DFT results

[HSE06+D3(BJ)] gallium monosulfide (GaS) [P63/mmc]: calculated energy band gap = 0.00 eV [measured: GaS (phase not stated): band gap 2.5 eV (indirect, bulk)]
[MS2] MoNbSi [P-62m]: average volume per atom = 15.3 Å³/atom
[HSE06+BSE] YClBr2 [C2/m]: binding energy E_bind of the lowest momentum-direct exciton = 1.220 eV, lowest bright exciton energy = 4.234 eV, index of refraction n at a wavelength of 589 nm accounting for electron-hole attraction = 1.963
[DFT-HSE06] AlZnMg [Imma]: min. optical phonon freq. at Γ (imag. as negative) = 75.34 cm-1
[DFT-HSE06] InSc2ZnN [P4/mmm]: electronic density of states near the Fermi level (within about 0.2 eV) = 0.158 states/eV per atom
[SevenNet-l3i5+D3(BJ) (machine-learned potential)] TiAgNaF6 [P312]: bulk modulus B_0 = 32 GPa
[DFT-HSE06] PbMgSeS [P1]: E_f = -0.98 eV atom⁻¹
[B3LYP] delafossite YCuO2 [R-3m], +2.4% biaxial strain in the (0001) plane: calculated direct band gap = 4.651 eV